First-principles data

Q: What does MS0 give for CRuZr (space group P-62m, No. 189)?
A: The enthalpy of formation is -0.27 eV/atom.

Q: What does WC give for SrNi2In3 (space group P6/mmm)?
A: The enthalpy of formation is -0.25 eV/atom.

Q: What does DFT (PBEsol) give for Al2Ga2P3Sb (space group R3m, No. 160)?
A: The enthalpy of formation is -0.32 eV/atom.

Q: What does r2SCAN+D3(BJ) give for CuIrGeS4 (space group Imma)?
A: The enthalpy of formation is -0.61 eV/atom.

Task: estimate the HSE06 hybrid DFT result for B3GaO12Sc4 (space group P-1, No. 2) (remark: doubtful: it includes the strain energy of another functional's geometry).
Answer: enthalpy of formation -2.75 eV/atom

Q: What does HSE06 hybrid DFT give for Ti4RhCu3 (space group P4mm)?
A: The enthalpy of formation is -0.28 eV/atom.

Q: What does r2SCAN meta-GGA give for Ti4SiGe3 (space group Cm)?
A: The enthalpy of formation is -0.67 eV/atom.

Task: estimate the SevenNet-l3i5 (machine-learned potential) result for CrRh2 (space group P63/mmc).
Answer: enthalpy of formation -0.11 eV/atom